rev-vdW-DF2 run on atomic H on IrSi(011), Si termination, axis convention b < a < c, precovered by 7.6 Si per nm², slab area 1.57 × 10⁻¹⁴ cm² per cell finished: net Bader charge of the adsorbate = -0.63 e, ΔWF on adsorption = -0.05 eV, ω_max of the adsorbate (harmonic) = 2062 cm⁻¹
r2SCAN on r2SCAN+rVV10 geometries run on clean β-Si3N4(10-10) surface, reacted acetic acid (split into C2H3O2 (on Si) and H (on N)), adsorption density 0.76 nm⁻² (remark: other products may be lower) finished: change in vacuum level on adsorption (after minus before) = -1.45 eV
PBE0-D3(BJ)//ωB97X-D3(BJ) run on gaseous TeMe(NHtBu), name: (tert-butylamido)(methyl)tellurium (remark: not checked against measurements) finished: VIE = 7.62 eV, adiabatic electron affinity (AEA) = 0.14 eV, vertical detachment energy of the anion = 1.34 eV
rev-vdW-DF2 run on decomposition of Si2H6* to SiH3SiH2* + H* over silicon-terminated tetragonal WSi2(112) with preadsorbed fluorine (16.9 atoms/nm²), slab area 1.24 × 10⁻¹⁴ cm² per cell (remark: this method missed its lab check on clean surfaces' barriers; the layer has a lower arrangement that the search missed; the surface itself rearranges; counts from the reactant's rearranged layer; the top may be too high, as its layer is in a higher form than the reactant's; may include a further rebuilding of the surface) finished: transition-state energy referenced to the vapor-phase reactant = 1.26 eV
HISS run on oxygen vacancy with 2 incorporated hydrogen atoms near the interface of amorphous La2O3 on amorphous SiO2, at a depth of 6.0 Å in amorphous SiO2 from interface 1 (remark: one site in one model; shallow levels aren't counted; the passivant doesn't stay bonded at the defect; includes a wider rearrangement of the stack) finished: energetically favored charge state with the Fermi level at the top of the valence band of amorphous La2O3 = 4 e, charge state of lowest formation energy at the conduction band minimum of amorphous La2O3 = 0.00 e
HSE06 on r2SCAN geometries run on non-crystalline In–Ga–Zn oxide with [In]:[Ga]:[Zn] = 3:1:1, O atom (bonded to 1 In, 1 Ga and 1 Zn; 3.62 Å from the defect) at interstitial H (charge +1; as a hydroxyl; nearest metals In at 2.5 Å, Ga at 2.6 Å, Zn at 2.6 Å, In at 2.6 Å and In at 2.7 Å) (remark: such values missed their lab check; a learned potential made the glass) finished: ¹⁷O quadrupole coupling C_Q (eQV_zz/h) = 4.53 MHz
PBEsol on HSE06 geometries run on hexagonal lanthana, La-site Ge, charge -2, spin 1/2, about C1 symmetry, nucleus: La with 7 O at 2.34 to 2.81 Å, 3.89 Å from the atom with the most spin (remark: this charge is never the stable one) finished: spin-up minus spin-down electron count in the atom's Voronoi cell = 0.007 electrons
HISS run on H at an interstitial site in amorphous In-Ga-Sn oxide (In:Ga:Sn = 4:1:1 at. ratio), mean over sites, EF = E_CBM, vs. ½H2 (remark: a learned potential made the glass; not checked against measurements) finished: E_f (q = +1) = -0.90 eV, q = -1 formation energy (hydride-only data for q = -1) = 1.10 eV
PBEsol on HSE06 geometries run on sinoite (disilicon dinitride oxide), N-site C adjacent to antisite N on the O sublattice, charge +1, spin 1/2, about C1 symmetry, nucleus: Si with 3 N at 1.65 to 1.71 Å and 1 C at 1.83 Å, 1.71 Å from the atom with the most spin finished: spin-up minus spin-down electron count in the atom's Voronoi cell = 0.035 electrons
r2SCAN+rVV10 run on H/Ge(001)-(2×1), H-covered everywhere but the reaction site, reaction AsH2C(CH3)3(g) → AsHC(CH3)3* + H* (dissociative adsorption; AsHC(CH3)3 goes to the Ge atom and H to the Sn atom) at the two atoms of one dimer (bare Ge and bare Sn), slab model with a 2.56 nm² lateral cell finished: ΔE_ZPE of the intrinsic activation barrier (adsorbed state → TS) = -0.09 eV, change in the transition-state energy on including ZPE, versus separated reactants = -0.07 eV, change in the pre-reaction adsorption energy on including ZPE = 0.02 eV, zero-point vibrational energy (ZPVE) correction to the reaction energy of the product relative to the separated reactants = -0.02 eV
HISS run on Ga on Si's site near the interface of SiO2 on the polar faces of Al0.25Ga0.75N, 1.8 Å into the amorphous SiO2 from interface 1, the metal face, (0001), of Al0.25Ga0.75N against SiO2, at a site bonded to 4 O (remark: one site in one model; involves a charge at which the stack's own anions bond to each other; the same calculation in HSE06 missed its lab check) finished: effective electron correlation energy, U_eff, of the defect in charge state 0 = 0.20 eV
transition-state theory on HSE06-D3(BJ)//r2SCAN+rVV10 run on α-cristobalite SiO2(101) with an F coverage of 4.9 nm⁻², ligand transfer F* + HBr → Br* + HF, which hands Br to a top Si atom (originally bonded to 3 O and 1 F), periodic surface cell, 1.63 nm² in area (remark: r2SCAN+rVV10 missed its lab check on barriers) finished: base-10 logarithm of the forward rate per unoccupied site in s⁻¹, from the gas at 1 Torr, 150 °C = -16.7, base-10 logarithm of the forward rate per unoccupied site in s⁻¹, from the gas at 1 Torr, 250 °C = -13.0, base-10 logarithm of the forward rate per unoccupied site in s⁻¹, from the gas at 1 Torr, 350 °C = -10.5, common logarithm of the elementary-step rate constant in s⁻¹ at 150 °C, referenced to the adsorbed state = -10.3, common logarithm of the elementary-step rate constant in s⁻¹ at 250 °C, referenced to the adsorbed state = -6.2, common logarithm of the elementary-step rate constant in s⁻¹ at 350 °C, referenced to the adsorbed state = -3.4
HISS run on wurtzite aluminum nitride, Al-site Zn adjacent to interstitial H, total magnetization (μB): 1 for q = +1, 0 for q = 0 (remark: this method missed its lab check) finished: ε(+/0) − Ev = 0.39 eV, Ec − ε(+/0) = 6.22 eV
HISS run on cubic zinc telluride, Zn vacancy, total magnetization (μB): 1 for q = -1, 0 for q = -2 (remark: from an extrapolated curve; such values missed their lab check) finished: relaxation energy in charge state -1, from the equilibrium geometry of charge state -2 = 0.18 eV, Huang–Rhys factor in charge state -1, starting from the geometry of charge state -2 = 17
rev-vdW-DF2 run on reaction Zr(CH3O)(MeCp)2(CH3)(g) + 2 [AlCl3]2(g) + 5/2 H2(g) → ZrAl3(s) + Al(CH3)Cl2(g) + 2 cyclo[C(CH2)CHCHCHCH](g) + CO(g) + 10 HCl(g) (remark: this method missed its lab check, putting depositions too far uphill) finished: electronic energy change of the reaction, ΔE = 18.27 eV, reaction free energy at 200 °C with each gas at 1 bar = 11.54 eV, reaction free energy at 300 °C with each gas at 1 bar = 10.30 eV, reaction free energy at 400 °C with each gas at 1 bar = 9.07 eV
HSE06-D3(BJ) run on bare MgO(100), band of the antisymmetric C-H stretch of CH3 bonded to Si (4 modes per cell) at the reacting site after the step SiMe3(NMe2) → SiMe3* + NMe2*, computational cell 1.4 nm² in area (remark: the product may have lower forms) finished: mean internuclear distance r of the bonds taking part in the stretch = 1.093 Å
r2SCAN+rVV10 run on Zn-Zr co-doped wurtzite AlN with 16.7% Zn and 16.7% Zr on the cation sites, (0001) film with εxx = εyy = +2% in the film plane, one Al32Zn8Zr8N48 SQS supercell, all dipoles reversed together via the layered hexagonal structure (remark: not checked against measurements) finished: ferroelectric switching barrier = 200.6 meV per formula unit, ΔE between final and initial polarization states, E_final − E_initial, with dopants kept on their original sites = -7.3 meV per formula unit, half of the polarisation reversal 2P_s along the c-axis = 107.5 μC/cm2
LC-ωPBE-D3(BJ)/SMD//B3LYP-D4 run on attack of the F⁻ ion on Si(SiH3)3–Br (a cluster mimicking halogen-etched silicon) with Si–Br bond cleavage under aqueous conditions, associative attack at 1 molar etchant, with 2 more water molecules included explicitly (remark: this method missed its lab check; no saddle was found, so a constrained structure stands in for it; in ωB97M-V/SMD it lies below a neighboring minimum, so is no barrier from that side) finished: ΔG of TS1 for Si-F bond formation at 25 °C with respect to the separate reactants = 28.5 kJ mol⁻¹
RPBE//rev-vdW-DF2 run on CH3C(CH2)(CH3)N on Si-precovered (15.7 nm⁻²), Si-terminated TaSi2(10-12), slab area 1.53 × 10⁻¹⁴ cm² per cell (remark: the same calculation in rev-vdW-DF2 missed its lab check on clean surfaces; the layer rearranges into a lower form than its reference; the layer has a lower arrangement that the search missed; the layer is metastable) finished: formation energy referenced to gas-phase CH4, NH3 and H2 = 3.18 eV
ωB97X-D3(BJ) run on TS of the protolysis Ga(CH3)2I(g) + HI(g) → Ga(CH3)I2(g) + CH4(g), reaction path with 2S+1 = 1 finished: H···C separation in the nascent bond = 1.60 Å, Mayer bond order (MBO) of the H–C bond being formed = 0.23
rev-vdW-DF2 with HSE06 band edges run on Mg3CdTe4 (magnesium cadmium telluride) (P-43m, cubic), Cd-site Fe, ordered compound, μi set to the pure elements (remark: not checked against measurements) finished: ΔHf (EF = E_VBM + Eg/2) = 1.66 eV, stable charge state q at midgap EF = 0.00 e
HISS run on O interstitial near the SiO2/4H-SiC(1-100) interface, d = 0.1 Å from interface 2 into a-SiO2, bonding: 3 Si (q = +2), 2 Si (q = -2) (remark: one site in one model; includes a wider rearrangement of the stack; the defect moves or rebonds away from this site; its depth differs with its charge; the same calculation in HSE06 missed its lab check) finished: trap energy ET − EV for the +2/+1 transition, with EV of 4H-SiC = 1.05 eV
LC-ωPBE-D3(BJ)/SMD//B3LYP-D4 run on the aqueous cleavage of the Si-Si bond of Si(OH)3-Si(SiH3)3 (a cluster model of silicon) by F⁻, 3 further explicit waters, etchant at 1 mol/L, associative path (remark: this method missed its lab check; the change with temperature is unreliable) finished: log₁₀(k_TST/s⁻¹) per bond (80 °C, [etchant] = 1 M) = 3.4
DFT (r2SCAN) run on Ga-Zn-O in the amorphous phase (Ga:Zn at. ratio 1:2), Ga atom (neighbours O at 1.82, 1.88 and 1.89 Å; H at 1.57 Å; nearest metal Zn at 3.15 Å; 1.57 Å from the defect) at interstitial H (charge -1; as H on metal; nearest metals Ga at 1.6 Å, Zn at 2.9 Å, Zn at 3.1 Å, Ga at 3.2 Å and Zn at 3.4 Å) (remark: not checked against measurements; a learned potential made the glass; usually not the lowest form at this charge; without the cell's charged background, about 0.2 eV higher per unit of positive charge; with the core hole its sign may differ) finished: initial-state ΔBE(Ga 1s) vs. the Ga mean in the defect-free film = -0.46 eV, Ga 1s binding energy shift in the initial-state approximation, relative to the same atom without the defect = -0.69 eV